Simulation summary

| Formula | Space group | Case | Method | Remark | Result | lab value |
|---|---|---|---|---|---|---|
| aluminum arsenide | - | (110) biaxial strain, ε∥ = -2.4%, ε⊥ = 0 | DFT (PBEsol) | - | calculated min. direct gap 2.155 eV | unstrained AlAs (zincblende, F-43m): smallest direct gap 3.14 eV (300 K, transmission) |
| magnesium germanium phosphide | P3m1 | - | DFT (PBE) | doubtful | electronic DOS in a window of about ±0.2 eV centered on the Fermi energy 0.173 states/eV per atom | - |
| CaPbF6 | Fm-3m | - | HSE06@PBE | - | calculated min. direct gap 6.002 eV | - |
| KSe3Br | R3m | - | r2SCAN meta-GGA | - | atomic volume 35 Å³ per atom | - |